DFT results

Task: estimate the r²SCAN result for La on Ga's site in wurtzite GaN [P63mc] (neutral).
Answer: radial distance R of the 3 nearest N atoms from La 2.29 Å, radial force constant kr between La and each of its 3 nearest N neighbours 8.7 eV/Å², d(La–N) for the 4th nearest N atom 2.31 Å and bond-stretching force constant k between La and its 4th closest N atom 7.8 eV/Å²

Task: estimate the HSE06 result for Al-site La in wurtzite aluminum nitride (neutral charge state) (remark: from a small supercell, whose images affect the defect strongly).
Answer: radial distance R of the 3 nearest N atoms from La 2.24 Å, radial force constant kr between La and each of its 3 nearest N neighbours 10.7 eV/Å², d(La–N) for the 4th nearest N atom 2.32 Å and bond-stretching force constant k between La and its 4th closest N atom 7.7 eV/Å²

Q: What does PBEsol give for Si-site La in beta-silicon nitride [P6_3/m, #176] (relaxed off-site La, interstitial–vacancy-like configuration, defect charge -1) (remark: its small supercell probably lowers the symmetry)?
A: The interatomic distance between La and the 5th nearest of the nitrogen atoms neighboring it or its starting position is 3.99 Å and the radial force constant for the 5th shortest La–N contact (counting N atoms neighbouring La or its unrelaxed site) is -0.5 eV/Å².